{"compound": "amorphous indium-gallium oxide (2:1 In:Ga)", "system": "O atom (bonded to 3 In and 1 Ga; 3.25 Å from the defect) at an O vacancy holding one H (charge -1; as H on metal; the missing O was bonded to 1 In and 2 Ga; nearest metals Ga at 1.8 Å, Ga at 2.0 Å, In at 2.4 Å, Ga at 2.8 Å and In at 3.1 Å)", "method": "LAK on r2SCAN geometries", "remark": "such values missed their lab check; a learned potential made the glass; it may ionize in a larger cell; metals trap two of the electrons, and in HSE06 such forms are almost never as stable as charge +1; the sign means little, as η is near 1", "quadrupole coupling C_Q of ¹⁷O [MHz]": 1.55}
{"compound": "amorphous indium-zinc oxide (5:1 In:Zn)", "system": "O atom (bonded to 3 In and 1 Zn; 3.46 Å from the defect) at interstitial H (charge -1; as a hydroxyl; nearest metals Zn at 2.2 Å, In at 2.3 Å, In at 2.6 Å, In at 2.8 Å and In at 3.4 Å)", "method": "r²SCAN", "remark": "such values missed their lab check; a learned potential made the glass; it may ionize in a larger cell; metals trap two of the electrons, and in HSE06 such forms are almost never as stable as charge +1", "quadrupole coupling C_Q of ¹⁷O [MHz]": -1.12, "field-gradient asymmetry η": 0.83}